Calculated properties

[r2SCAN+rVV10] VSbS4 (space group C2/m): bulk over shear modulus = 1.45, longitudinal sound speed = 4.33 km/s, transverse sound speed = 2.59 km/s, mean sound speed = 2.87 km/s, Debye temperature = 309 K, minimum lattice thermal conductivity = 0.69 W/(m K)
[DFT-r2SCAN] Er2Mo3O10(SeO3)2·H2O (space group P21/m): bulk over shear modulus = 1.97, longitudinal sound speed = 5.07 km/s, transverse sound speed = 2.79 km/s, mean sound speed = 3.11 km/s, Debye temperature = 395 K, minimum lattice thermal conductivity = 1.1 W/(m K)